Simulation summary

| compound | theory | d(Rh–N) of the new bond in the first product [Å] | Mayer bond order of the new Rh-N bond in the first product | q_Rh (Hirshfeld, product 1) [e] | d(H–Cl) of the new bond in the second product [Å] | H–Cl Mayer bond order in the second product (new bond) |
|---|---|---|---|---|---|---|
| gas-phase ligand exchange via proton transfer RhCl3 + (CH3)2NNH2 → Rh(CH3N(CH3)NH)Cl2 + HCl | ωB97X-D3(BJ) | 1.95 | 1.46 | 0.35 | 1.28 | 0.99 |